Simulation summary

We ran r²SCAN on N on O's site near the interface of amorphous HfO2 on amorphous InGaZn4O7 (0.2 Å into the amorphous InGaZn4O7 from interface 2, at a site bonded to 2 Hf + 1 Zn) (remark: one site in one model; one charge is only metastable; the glass itself may hold the carrier; includes a wider rearrangement of the stack; not converged with the cell's size; the same calculation in HSE06 missed its lab check) and found that its transition level above valence band of amorphous InGaZn4O7 (+3/+2) is 1.64 eV and its transition level above valence band of amorphous InGaZn4O7 (+3/+1) is 1.42 eV.